- amorphous HfO2 with a surface fluorine density of 6.7 nm⁻², surface Hf atom (bonded to 6 O, and to F of the adsorbate; 3.8 Å below the adsorbate-free surface's top heavy atom; one of 2 alike) beside reacted NF3 (split into NO (with O from the slab, with no bond to the surface) and 3 × F (on Hf)), coverage 0.84 per nm²: r2SCAN+rVV10 (remark: one small patch, and a learned potential made the glass; the surface is metastable, as it has a lower form; other products may be lower) min. Hf-O bond distance 2.03 angstrom, d_max(Hf–O) 2.30 angstrom, interatomic distance of the Hf-F bond (substrate to adsorbate) 2.55 angstrom